DFT results

## tantalum gallium silicide Ta$_3$GaSi (Cmmm)
DFT (r2SCAN) results
Si 3p PDOS per atom integrated over occupied states: 2.8
band center ε_3p − E$_F$ of occupied Si states: -4.59 eV

## Sc$_4$Pt$_2$Ga$_5$ intermetallic (P2/m)
DFT (r2SCAN) results
heat of formation: -0.82 eV/atom

## La$_5$MnPb$_3$ intermetallic (Pbcm)
DFT (r2SCAN) results
La 5d PDOS per atom integrated over occupied states: 2.2
band center ε_5d − E$_F$ of occupied La states: -1.41 eV
La 4f PDOS per atom integrated over occupied states: 0.1
band center ε_4f − E$_F$ of occupied La states: -1.01 eV
Mn 3d PDOS per atom integrated over occupied states: 5.4
band center ε_3d − E$_F$ of occupied Mn states: -3.74 eV

## Sc2SI2 (R-3m)
r2SCAN+rVV10 results
density of states at the Fermi energy including spin-orbit interaction: 0.28 per eV per atom

## Ca2Pt4Zn3Ga (P-4m2)
DFT (r2SCAN) results
width of the hyperbolic region: 0.00 eV
average interband ε₂ between 800 and 2500 nm: 40

## monoclinic SiP2O7 (P21/c)
r2SCAN shifted to the HSE06 gap results
photon energy hν at the 1 per micron onset of direct absorption: 9.17 eV
calculated onset–gap separation (E$_{onset}$ − E$_{gap}$): 0.92 eV
photon energy hν at the 10 per micron onset of direct absorption: 9.97 eV
direct absorption coefficient at 589 nm: 0.00 per μm
ideal solar cell efficiency for a 0.5 μm thick absorber with direct absorption only: 0.0 %

## TaRuRhCu intermetallic (F$\bar{4}$3m), 99Ru Mössbauer resonance
DFT (r2SCAN) results
isomer shift (IS) at the Ru site relative to Ru metal: -0.25 mm/s
e²qQ for Ru: 0.00 mm/s

## CrTi$_3$Sb$_2$(PO$_4$)$_6$ (P1)
r2SCAN+U shifted to the HSE06 gap results
static refractive index n(0): 2.01
electronic dielectric constant: 4.03
optical constant n at 589 nm: 1.71
Δn (long-wavelength limit): 0.263
Δn at 589 nm: 0.510
photon energy hν at the 1 per micron onset of direct absorption: 1.29 eV

## Y$_6$PtAs$_2$S$_3$ (C2/m)
DFT (r2SCAN) results
main component V$_{zz}$ of the EFG tensor at As: 1.57 ×10²¹ V/m²
EFG asymmetry parameter η at the As site: 0.76
magnitude of the As quadrupole coupling constant: 11.8 MHz
highest nuclear quadrupole resonance frequency of arsenic: 6.45 MHz

## Ta3RhBe8 (P3m1)
DFT (r2SCAN) results
ε$_1$ at 633 nm: -0.53
ε″(633 nm): 24

## SrFeRhAs2 (I-4m2)
DFT (r2SCAN) results
mean atomic volume: 19.9 Å3/atom

## hafnium zirconium nitride Hf$_4$ZrN$_4$ (I4/m)
DFT (r2SCAN) results
ε$_1$ at 633 nm: -3.4
ε″(633 nm): 21